Computed values

Task: estimate the r2SCAN+U+rVV10 result for FeRu2(CO)6Cl6·8H2O (P-1).
Answer: average QTAIM charge of Fe 1.57 e, average QTAIM charge of Ru 1.16 e, average QTAIM charge of H 0.62 e, average QTAIM charge of C 1.12 e, average QTAIM charge of O -1.21 e and average QTAIM charge of Cl -0.60 e

Task: estimate the DFT-r2SCAN result for InNi₆Zr (P4/mmm).
Answer: average QTAIM charge of Zr 1.57 e, average QTAIM charge of Ni -0.35 e and average QTAIM charge of In 0.54 e

Task: estimate the DFT-r2SCAN result for Mn6Ga2N (P4/mmm).
Answer: ε″ (interband, 0.5 eV) 58, ε″ (interband, 0.75 eV) 34, ε″ (interband, 1 eV) 26, ε″ (interband, 1.25 eV) 22, ε″ (interband, 1.5 eV) 18 and ε″ (interband, 2 eV) 14

Task: estimate the r2SCAN+SOC result for BiPbRbBr₆ (P-31c).
Answer: valence-band spin splitting 0.00 meV, valence-band spin-splitting coefficient α 0.00 eV Å, spin splitting of the conduction band 0.00 meV and k-linear conduction-band spin-splitting coefficient 0.00 eV Å

Task: estimate the r2SCAN+U result for NaTiP2O7 (P21/c).
Answer: electric field gradient Vzz at Na -0.39 ×10²¹ V/m², EFG asymmetry (Na) 0.77, abs(CQ) for Na 0.974 MHz, max. NQR freq. (Na) 0.533 MHz, electric field gradient Vzz at Ti 6.06 ×10²¹ V/m² and EFG asymmetry (Ti) 0.04

Task: estimate the r2SCAN+rVV10 result for UKBr₆ (C2/m).
Answer: in-plane electron mass 7.4 m0, electron DOS mass mde 11 m0, effective DOS Nc (T = 300 K) 9.1e+20 cm^-3, energy difference from the first conduction band to the next with the same spin 0.00 eV, effective hole mass for density of states calculations 25 m0 and NV (300 K) 3.1e+21 cm^-3

Task: estimate the DFT-r2SCAN result for ordered Hg₀.₅Zn₀.₅F₃ (P-1).
Answer: minimum zinc–fluorine bond distance d_min 1.83 Å and minimum mercury–fluorine bond distance d_min 1.99 Å

Task: estimate the r2SCAN+rVV10 result for InHg₂NaS₄ (I-42m).
Answer: VB1–VB2 splitting 0.07 eV

Task: estimate the DFT-r2SCAN result for ordered In₀.₈₇₅Al₀.₁₂₅ (Fm-3m).
Answer: formation energy from the elements 0.07 eV per atom

Task: estimate the r2SCAN shifted to the HSE06 gap result for LiIn2S3Br (R-3m).
Answer: calculated absorption onset relative to the band gap 0.76 eV, direct absorption onset at α = 10 μm⁻¹ 4.01 eV, direct optical absorption coefficient α at λ = 589 nm 0.00 per μm and ideal solar cell efficiency for a 0.5 μm thick absorber with direct absorption only 1.5 %

Task: estimate the DFT-r2SCAN result for SnRhNb₁₄ (Cmmm).
Answer: optical reflectivity R at 450 nm 54 %, optical reflectivity R at 550 nm 61 %, optical reflectivity R at 633 nm 64 % and optical reflectivity R at 650 nm 65 %

Q: What does r2SCAN+rVV10 give for Fr2TeSe8 (P-1)?
A: The atomic volume is 34.9 Å^3/atom.

Task: estimate the DFT-r2SCAN result for Bi₂CeLi₃ (P-3m1).
Answer: effective mass of conduction electrons within the a–b plane 0.49 m0 and me* along c 0.62 m0

Q: What does DFT-r2SCAN give for Ni₆FeGe (P4/mmm)?
A: The C11 is 303 GPa, the C12 is 167 GPa, the C13 is 165 GPa, the C33 is 293 GPa, the C44 is 129 GPa and the C66 is 130 GPa.

Task: estimate the r2SCAN+rVV10 result for InCuSiTe₄ (I-4).
Answer: VB1–VB2 splitting 0.00 eV

Task: estimate the DFT-r2SCAN result for Co2Sc3B2N3 (I4/mmm).
Answer: occupation n_2p per N atom 4.2 and band center ε_2p − EF of occupied N states -4.46 eV